Computed values

- tetragonal Sn₂Au₂Sr (space group I4/mmm, No. 139): DFT (r2SCAN) DOS at the Fermi level 0.39 per eV per atom
- tetragonal Al₄Ga₃Ba₂Si (space group P4̄m2, No. 115): DFT (r2SCAN) DOS at the Fermi level 0.23 per eV per atom
- monoclinic NbUBa₂O₆ (space group C2/m, No. 12): r2SCAN+U magnitude of the U spin magnetic moment with spin-orbit coupling 1.60 Bohr magnetons, magnitude of the Nb spin magnetic moment with spin-orbit coupling 0.42 Bohr magnetons, net spin moment with SOC 2.89 μB per formula unit
- monoclinic UHgTl₂S₄ (space group P2/m, No. 10): r2SCAN+rVV10 CBM effective mass 2.10 m0
- La3AgMn4O12 (space group P2): hybrid DFT (HSE06) largest sphere-integrated Mn moment magnitude 3.12 Bohr magnetons
- Cs3KZn2Cl8 (space group P-3m1): r2SCAN+rVV10 principal EFG component V_zz at the K site -1.30 ×10²¹ V/m², K quadrupolar asymmetry parameter η_Q 0.00, magnitude of e²qQ/h at the K site 1.90 MHz, position of the highest-frequency peak in the potassium NQR spectrum 0.949 MHz, principal EFG component V_zz at the Zn site -3.61 ×10²¹ V/m², Zn quadrupolar asymmetry parameter η_Q 0.00
- tetragonal Ga₄Pd₃La₂Ge (space group P4̄m2, No. 115): DFT (r2SCAN) ⟨q_Bader⟩(La) 1.58 e, ⟨q_Bader⟩(Pd) -1.01 e, ⟨q_Bader⟩(Ga) 0.10 e, ⟨q_Bader⟩(Ge) -0.52 e
- tetragonal ZnAu₄Nb (space group P4/mmm, No. 123): DFT (r2SCAN) ε′(633 nm) -7.8, imaginary part of the dielectric constant at a wavelength of 633 nm 12